Relaxed structures from a DFT study of Ti on W's site at the 1/2⟨111⟩ edge dislocation in W (Im-3m)

They can include metastable forms and reference structures, such as a clean host or a free molecule. Learned potentials proposed many of the starting structures, and made any amorphous part.

The defect in the dipole's cell (TiW608), relaxed in PBEsol with the first 431 atoms held:
609
Lattice="39.8148 0 0 0.4843 31.2347 -2.5757 0 0 7.7272" pbc="T T T"
W 19.298 15.622 -1.289
W 0.711 15.689 -1.291
W 3.355 15.82 -1.294
W 16.659 15.759 -1.286
W 6.01 15.929 -1.294
W 14.012 15.882 -1.284
W 8.679 15.984 -1.291
W 11.351 15.967 -1.287
W 0.592 20.234 -1.29
W 3.272 20.339 -1.292
W 16.762 20.297 -1.286
W 5.967 20.417 -1.292
W 11.377 20.444 -1.288
W 14.076 20.389 -1.286
W 8.672 20.455 -1.29
W 3.152 24.807 -1.289
W 16.925 24.777 -1.291
W 5.909 24.88 -1.291
W 8.663 24.918 -1.29
W 11.415 24.911 -1.289
W 14.168 24.861 -1.289
W 40.011 29.091 -1.287
W 3.028 29.21 -1.289
W 17.08 29.177 -1.29
W 5.849 29.31 -1.29
W 14.257 29.289 -1.29
W 8.653 29.368 -1.291
W 11.45 29.361 -1.29
W 5.374 9.097 -0.057
W 7.901 9.272 -0.063
W 0.574 0.068 -0.001
W 17.627 0.074 -0.002
W 3.426 0.197 -0.001
W 14.772 0.211 -0.003
W 6.273 0.311 -0.003
W 11.928 0.324 0
W 9.102 0.365 -0.002
W 26.237 4.12 -0.001
W 29.012 4.095 0
W 31.789 4.123 0.001
W 23.455 4.192 0
W 34.573 4.195 0
W 20.657 4.295 0.002
W 37.372 4.295 -0.003
W 0.37 4.408 -0.006
W 17.84 4.415 0.005
W 3.21 4.536 -0.01
W 14.991 4.553 0.006
W 6.105 4.687 -0.01
W 12.079 4.715 -0.001
W 9.093 4.819 0
W 23.569 8.638 -0.002
W 26.292 8.576 -0.002
W 29.019 8.553 -0.001
W 31.748 8.574 0.001
W 34.474 8.634 0.002
W 20.855 8.729 0.001
W 37.193 8.722 -0.002
W 18.154 8.838 0.008
W 39.901 8.827 -0.008
W 2.76 8.949 -0.023
W 15.489 8.968 0.026
W 10.375 9.293 0.041
W 29.024 13.022 -0.001
W 31.713 13.048 0.002
W 23.664 13.137 -0.005
W 26.338 13.055 -0.004
W 34.39 13.124 0.003
W 37.052 13.234 0.002
W 21.007 13.252 -0.003
W 18.364 13.384 -0.001
W 39.701 13.363 0
W 2.523 13.502 -0.004
W 15.731 13.528 0.002
W 5.157 13.643 -0.005
W 7.801 13.742 -0.004
W 13.098 13.666 0.002
W 10.452 13.753 0
W 18.472 17.949 0.001
W 39.592 17.923 -0.003
W 2.43 18.047 -0.005
W 5.097 18.148 -0.005
W 15.82 18.071 0.002
W 7.779 18.21 -0.003
W 10.468 18.217 0
W 13.151 18.166 0.002
W 18.644 22.481 -0.005
W 2.308 22.552 -0.002
W 5.031 22.632 -0.004
W 15.933 22.578 -0.001
W 7.758 22.681 -0.003
W 10.486 22.687 -0.001
W 13.212 22.651 0
W 18.875 26.91 -0.005
W 2.158 26.983 0
W 16.072 27.02 -0.002
W 4.952 27.076 -0.002
W 7.733 27.134 -0.003
W 10.508 27.145 -0.002
W 13.285 27.104 -0.001
W 38.972 31.217 -0.001
W 12.895 9.13 0.063
W 7.845 6.914 1.249
W 22.458 2.027 1.288
W 36.509 2.071 1.286
W 19.623 2.152 1.289
W 39.346 2.193 1.285
W 2.385 2.325 1.284
W 16.77 2.29 1.288
W 13.895 2.44 1.286
W 5.261 2.468 1.286
W 8.141 2.579 1.282
W 11.014 2.568 1.288
W 28.098 6.325 1.287
W 30.85 6.332 1.288
W 22.591 6.436 1.289
W 25.346 6.362 1.287
W 33.605 6.383 1.288
W 19.829 6.534 1.292
W 36.365 6.465 1.286
W 17.058 6.646 1.3
W 39.13 6.564 1.281
W 2.091 6.674 1.271
W 4.908 6.789 1.259
W 14.248 6.765 1.31
W 11.331 6.902 1.325
W 25.418 10.831 1.284
W 28.12 10.79 1.286
W 30.826 10.796 1.288
W 33.528 10.847 1.29
W 22.728 10.913 1.284
W 36.219 10.936 1.29
W 20.054 11.022 1.287
W 38.894 11.047 1.287
W 17.401 11.149 1.293
W 1.731 11.175 1.279
W 4.355 11.326 1.27
W 14.775 11.3 1.302
W 6.958 11.479 1.267
W 9.565 11.543 1.288
W 12.173 11.461 1.306
W 22.818 15.442 1.283
W 36.124 15.464 1.291
W 20.178 15.576 1.285
W 38.766 15.598 1.287
W 1.592 15.734 1.284
W 17.539 15.714 1.289
W 14.896 15.844 1.292
W 4.239 15.86 1.281
W 12.24 15.945 1.29
W 6.899 15.955 1.283
W 9.57 15.986 1.287
W 1.483 20.271 1.284
W 17.653 20.261 1.288
W 4.169 20.369 1.283
W 6.868 20.435 1.285
W 12.278 20.431 1.289
W 14.973 20.361 1.29
W 9.574 20.457 1.287
W 1.309 24.746 1.289
W 17.845 24.745 1.283
W 4.072 24.835 1.286
W 15.086 24.836 1.286
W 6.828 24.898 1.285
W 9.58 24.921 1.286
W 12.332 24.899 1.287
W 1.141 29.131 1.288
W 18.025 29.135 1.285
W 3.97 29.246 1.286
W 6.786 29.336 1.285
W 12.383 29.343 1.285
W 15.196 29.255 1.286
W 9.586 29.374 1.285
W 3.644 8.994 2.544
W 6.228 9.16 2.504
W 8.746 9.3 2.54
W 18.579 0.028 2.575
W 1.525 0.112 2.575
W 4.377 0.238 2.574
W 15.724 0.166 2.573
W 7.218 0.338 2.571
W 12.874 0.291 2.574
W 10.042 0.362 2.574
W 27.163 4.106 2.575
W 29.937 4.099 2.576
W 32.716 4.143 2.576
W 24.384 4.164 2.575
W 35.505 4.226 2.575
W 21.591 4.258 2.577
W 38.308 4.331 2.572
W 1.313 4.449 2.568
W 18.781 4.373 2.579
W 15.946 4.505 2.583
W 4.167 4.583 2.566
W 7.089 4.737 2.574
W 13.058 4.661 2.581
W 10.076 4.81 2.566
W 24.476 8.614 2.573
W 27.2 8.563 2.574
W 29.928 8.555 2.576
W 32.656 8.59 2.577
W 21.758 8.696 2.575
W 35.381 8.661 2.577
W 19.052 8.8 2.581
W 38.098 8.755 2.572
W 0.982 8.865 2.564
W 16.375 8.921 2.593
W 13.754 9.07 2.625
W 11.222 9.255 2.642
W 27.232 13.038 2.573
W 29.921 13.024 2.576
W 24.554 13.105 2.571
W 32.607 13.068 2.578
W 21.891 13.211 2.572
W 35.28 13.158 2.579
W 19.244 13.339 2.574
W 37.936 13.276 2.577
W 0.766 13.408 2.574
W 16.608 13.479 2.577
W 3.401 13.55 2.571
W 13.976 13.623 2.578
W 6.037 13.683 2.571
W 11.336 13.732 2.577
W 8.685 13.758 2.573
W 19.353 17.905 2.576
W 0.66 17.966 2.572
W 16.705 18.033 2.577
W 3.317 18.084 2.57
W 14.043 18.138 2.578
W 5.99 18.174 2.571
W 8.675 18.219 2.573
W 11.364 18.205 2.576
W 0.498 22.487 2.577
W 16.838 22.548 2.574
W 3.215 22.581 2.572
W 14.12 22.63 2.576
W 5.939 22.653 2.572
W 8.667 22.688 2.573
W 11.395 22.68 2.575
W 3.09 27.016 2.574
W 17.005 26.986 2.572
W 5.88 27.1 2.573
W 8.658 27.144 2.573
W 11.433 27.137 2.574
W 14.212 27.08 2.574
W 20.015 31.216 2.575
W 3.022 6.712 3.841
W 5.87 6.835 3.829
W 5.223 11.382 3.842
W 7.826 11.514 3.846
W 20.57 2.109 3.864
W 37.454 2.111 3.861
W 0.48 2.236 3.86
W 17.724 2.243 3.864
W 3.342 2.372 3.86
W 14.856 2.39 3.862
W 6.223 2.512 3.862
W 11.973 2.532 3.86
W 9.099 2.584 3.859
W 26.263 6.345 3.862
W 29.015 6.322 3.863
W 31.768 6.345 3.864
W 23.51 6.408 3.863
W 34.524 6.407 3.863
W 20.75 6.499 3.866
W 37.286 6.497 3.86
W 0.238 6.599 3.854
W 17.984 6.607 3.872
W 15.193 6.724 3.884
W 8.96 6.919 3.85
W 12.319 6.864 3.899
W 26.318 10.813 3.861
W 29.022 10.786 3.862
W 31.728 10.808 3.864
W 23.624 10.882 3.859
W 34.427 10.874 3.866
W 20.943 10.983 3.861
W 37.113 10.971 3.865
W 18.283 11.105 3.866
W 39.78 11.088 3.86
W 2.609 11.222 3.852
W 15.648 11.246 3.874
W 13.041 11.413 3.883
W 10.437 11.53 3.874
W 21.058 15.53 3.86
W 37.005 15.508 3.865
W 39.646 15.643 3.862
W 18.419 15.668 3.863
W 2.473 15.778 3.858
W 15.778 15.802 3.867
W 5.124 15.897 3.857
W 13.127 15.916 3.867
W 7.788 15.974 3.86
W 10.46 15.981 3.864
W 18.542 20.222 3.863
W 2.377 20.306 3.859
W 15.868 20.331 3.865
W 5.068 20.395 3.859
W 7.77 20.447 3.861
W 13.178 20.412 3.865
W 10.476 20.453 3.863
W 2.231 24.778 3.863
W 16.005 24.808 3.861
W 4.99 24.859 3.861
W 7.746 24.911 3.861
W 10.498 24.919 3.862
W 13.25 24.882 3.862
W 18.971 29.092 3.86
W 2.086 29.171 3.863
W 16.137 29.217 3.861
W 4.91 29.28 3.861
W 13.319 29.319 3.861
W 7.72 29.356 3.861
W 10.518 29.371 3.861
W 16.676 0.12 5.149
W 5.325 0.277 5.149
W 13.822 0.253 5.149
W 8.161 0.356 5.148
W 36.438 4.259 5.149
W 39.246 4.369 5.146
W 2.259 4.491 5.142
W 5.133 4.634 5.141
W 11.078 4.768 5.137
W 25.384 8.593 5.149
W 39.001 8.79 5.146
W 1.873 8.905 5.135
W 4.513 9.043 5.108
W 7.064 9.223 5.073
W 28.128 13.027 5.149
W 25.445 13.078 5.147
W 22.777 13.173 5.147
W 20.125 13.295 5.148
W 1.645 13.455 5.149
W 4.278 13.598 5.146
W 6.918 13.717 5.147
W 38.711 17.879 5.149
W 1.544 18.008 5.147
W 4.206 18.118 5.146
W 6.884 18.195 5.147
W 17.742 22.515 5.148
W 4.122 22.608 5.147
W 6.848 22.669 5.148
W 17.939 26.949 5.147
W 6.806 27.119 5.148
W 9.583 27.148 5.149
W 15.141 27.052 5.149
W 39.438 0.025 5.15
W 2.475 0.155 5.151
W 10.984 0.347 5.151
W 25.311 4.14 5.151
W 28.088 4.098 5.151
W 30.863 4.108 5.152
W 22.524 4.224 5.152
W 33.644 4.167 5.151
W 19.72 4.334 5.154
W 16.896 4.459 5.158
W 14.028 4.606 5.156
W 8.095 4.783 5.159
W 28.11 8.556 5.15
W 30.838 8.562 5.152
W 33.565 8.611 5.153
W 22.663 8.666 5.15
W 36.287 8.69 5.151
W 19.952 8.763 5.154
W 17.263 8.878 5.163
W 14.616 9.017 5.187
W 12.057 9.2 5.225
W 9.556 9.3 5.156
W 30.817 13.033 5.152
W 33.499 13.094 5.154
W 36.167 13.195 5.154
W 38.819 13.319 5.152
W 17.486 13.431 5.151
W 14.854 13.577 5.154
W 12.218 13.703 5.154
W 9.568 13.762 5.15
W 20.233 17.86 5.15
W 17.589 17.992 5.153
W 14.932 18.106 5.154
W 9.572 18.221 5.15
W 12.259 18.189 5.153
W 1.403 22.52 5.151
W 15.027 22.606 5.151
W 9.577 22.69 5.15
W 12.304 22.668 5.151
W 1.223 26.947 5.152
W 4.022 27.047 5.15
W 12.358 27.123 5.15
W 20.968 31.17 5.151
W 38.021 31.173 5.15
W 35.567 2.032 6.438
W 21.515 2.067 6.44
W 18.675 2.197 6.44
W 38.399 2.151 6.436
W 1.431 2.28 6.436
W 15.814 2.339 6.439
W 4.301 2.42 6.437
W 12.933 2.49 6.436
W 7.182 2.55 6.436
W 10.057 2.582 6.439
W 27.181 6.332 6.438
W 29.933 6.325 6.439
W 24.428 6.383 6.439
W 32.686 6.362 6.44
W 35.444 6.435 6.438
W 21.671 6.467 6.441
W 38.208 6.53 6.435
W 1.163 6.636 6.426
W 18.907 6.569 6.446
W 3.961 6.749 6.413
W 6.849 6.882 6.393
W 27.219 10.799 6.437
W 29.924 10.788 6.439
W 32.629 10.825 6.441
W 21.835 10.947 6.436
W 24.52 10.855 6.435
W 35.324 10.903 6.442
W 38.005 11.008 6.439
W 0.849 11.131 6.433
W 19.167 11.063 6.44
W 16.523 11.196 6.447
W 3.483 11.273 6.424
W 6.089 11.435 6.417
W 8.694 11.537 6.429
W 21.938 15.485 6.435
W 37.886 15.553 6.44
W 16.128 6.685 6.456
W 13.293 6.811 6.466
W 10.273 6.922 6.451
W 13.906 11.357 6.457
W 11.304 11.501 6.455
W 27.294 19.746 -1.306
W 29.905 19.703 -1.28
W 32.512 19.802 -1.268
W 24.695 19.895 -1.307
W 22.076 20.049 -1.298
W 35.118 19.966 -1.275
W 37.749 20.11 -1.284
W 19.431 20.181 -1.29
W 28.26 24.315 -1.333
W 25.285 24.44 -1.318
W 34.637 24.491 -1.266
W 22.461 24.558 -1.305
W 37.433 24.605 -1.276
W 0.388 24.712 -1.285
W 19.687 24.673 -1.297
W 28.529 28.66 -1.294
W 31.406 28.677 -1.28
W 25.654 28.761 -1.29
W 34.291 28.819 -1.285
W 22.774 28.91 -1.291
W 19.918 29.048 -1.291
W 37.163 28.962 -1.286
W 31.738 24.36 -1.242
W 26.559 22.065 -0.07
W 26.379 17.542 -0.004
W 29.029 17.48 -0.001
W 31.68 17.523 0.002
W 34.32 17.641 0.003
W 23.744 17.67 -0.005
W 21.112 17.814 -0.002
W 36.953 17.785 0.001
W 29.064 21.927 -0.017
W 23.988 22.23 -0.036
W 34.093 22.194 0.04
W 36.727 22.335 0.015
W 21.336 22.366 -0.013
W 39.412 22.451 0.004
W 27.496 26.479 0.005
W 30.491 26.463 -0.013
W 24.551 26.647 -0.011
W 33.46 26.602 0.01
W 36.336 26.75 0.009
W 21.695 26.787 -0.009
W 39.164 26.873 0.003
W 27.609 30.896 -0.002
W 30.433 30.881 0.002
W 24.769 30.995 0
W 33.266 30.96 0.001
W 21.917 31.125 0
W 36.118 31.086 -0.001
W 31.547 22.014 0.072
W 25.276 1.925 1.287
W 28.078 1.872 1.289
W 30.874 1.885 1.289
W 33.684 1.961 1.289
W 25.469 15.329 1.282
W 28.135 15.262 1.285
W 30.808 15.268 1.29
W 33.473 15.344 1.292
W 28.162 19.712 1.274
W 30.779 19.72 1.302
W 25.562 19.839 1.266
W 33.379 19.856 1.308
W 22.952 20 1.275
W 35.992 20.017 1.298
W 20.315 20.139 1.284
W 38.633 20.153 1.29
Ti 29.523 24.298 1.293
W 26.245 24.392 1.252
W 32.735 24.403 1.323
W 23.396 24.521 1.265
W 35.572 24.53 1.308
W 20.609 24.636 1.277
W 38.358 24.643 1.295
W 26.612 28.718 1.284
W 29.491 28.656 1.29
W 32.371 28.725 1.293
W 23.733 28.859 1.285
W 35.25 28.867 1.29
W 20.868 29.002 1.285
W 38.114 29.006 1.29
W 27.388 22.001 2.506
W 24.85 22.178 2.53
W 27.263 17.513 2.573
W 29.913 17.482 2.576
W 24.622 17.624 2.571
W 32.563 17.556 2.578
W 35.198 17.689 2.579
W 21.99 17.766 2.573
W 37.832 17.832 2.575
W 29.866 21.928 2.606
W 32.375 22.084 2.642
W 34.957 22.244 2.607
W 22.224 22.323 2.557
W 19.545 22.443 2.569
W 37.617 22.376 2.585
W 28.494 26.458 2.592
W 31.489 26.486 2.574
W 25.52 26.591 2.567
W 22.641 26.742 2.565
W 34.429 26.658 2.587
W 37.281 26.792 2.582
W 19.812 26.871 2.57
W 40.102 26.911 2.578
W 28.552 30.879 2.575
W 31.376 30.899 2.579
W 25.72 30.954 2.576
W 34.217 31.001 2.576
W 22.869 31.081 2.576
W 37.069 31.129 2.574
W 26.429 19.787 3.843
W 23.825 19.948 3.848
W 27.245 24.352 3.82
W 24.334 24.481 3.841
W 21.534 24.598 3.849
W 26.212 1.901 3.864
W 29.01 1.868 3.864
W 31.809 1.905 3.864
W 23.399 1.99 3.863
W 34.623 1.994 3.864
W 26.357 15.3 3.859
W 29.026 15.256 3.862
W 31.698 15.287 3.866
W 23.701 15.402 3.858
W 34.358 15.381 3.868
W 29.037 19.702 3.857
W 31.648 19.758 3.882
W 34.247 19.913 3.88
W 21.197 20.095 3.857
W 36.869 20.065 3.871
W 39.519 20.194 3.863
W 30.739 24.317 3.916
W 33.689 24.45 3.893
W 36.506 24.567 3.878
W 18.766 24.709 3.858
W 39.281 24.678 3.869
W 27.577 28.671 3.857
W 30.453 28.662 3.872
W 24.692 28.81 3.861
W 33.329 28.769 3.867
W 36.209 28.916 3.866
W 21.82 28.956 3.86
W 39.063 29.048 3.865
W 28.145 17.491 5.15
W 25.5 17.58 5.147
W 22.867 17.718 5.148
W 28.23 21.951 5.097
W 25.71 22.123 5.091
W 23.109 22.278 5.127
W 20.442 22.405 5.142
W 26.493 26.538 5.147
W 23.594 26.696 5.141
W 20.752 26.829 5.144
W 30.797 17.498 5.152
W 33.442 17.596 5.155
W 36.075 17.738 5.153
W 30.705 21.96 5.215
W 33.23 22.14 5.206
W 35.84 22.292 5.172
W 38.513 22.415 5.158
W 29.492 26.413 5.152
W 32.489 26.549 5.159
W 35.384 26.705 5.161
W 38.224 26.833 5.156
W 26.665 30.924 5.15
W 29.492 30.872 5.152
W 32.321 30.929 5.154
W 23.82 31.036 5.152
W 35.167 31.042 5.151
W 27.146 1.883 6.44
W 29.942 1.873 6.44
W 32.745 1.93 6.44
W 24.338 1.957 6.439
W 27.245 15.277 6.435
W 29.917 15.258 6.44
W 32.586 15.313 6.443
W 24.584 15.363 6.434
W 35.242 15.421 6.444
